Computed values

Within r2SCAN+U, CuNiHfO4 (Pc) is found to have an average volume per atom of 11 A^3/atom.
Within r2SCAN, orthorhombic VWN3 (Pca21) is found to have a magnetization M of 0.0 μB per atom.
Within r2SCAN+U, cubic Cu3Ru4O12 (Im-3) is found to have a formation energy from the elements of -1.1 eV/atom.
Within r2SCAN, tetragonal BaCr5Fe3 (P4/nmm) is found to have a formation energy from the elements of 0.3 eV/atom.
Within PBEsol+DMFT at 600 K, paramagnetic, Cr2O5 (Pmmn) (double counting: following, kelvin: 600) is found to have a DMFT band gap in the paramagnetic phase of 0.0 eV, a largest long-lived local moment along one axis in paramagnetic DMFT of 0.41 μB and a maximum DMFT instantaneous local moment √⟨m_z²⟩ of 1.73 μB.
Within G0W0@HSE06 with spin-orbit coupling, MgAgGa3Bi4 (P-43m) (start: HSE06) is found to have a class margin from G₀W₀ quasiparticle energies of 1.70 eV, a signed inversion gap at the G0W0 level (negative when bands are inverted) of -1.70 eV and a lasting inversion energy from one-shot GW of -1.70 eV.
Within r2SCAN, NaSr8Ta3O15 (P3) is found to have a density of 5.84 g/cm^3 and a cohesive energy (E_coh) of 6.04 eV/atom.
orthorhombic MnSO4 (Cmcm) was studied in r2SCAN+U, where its magnetization M equals 0.0 μB per atom.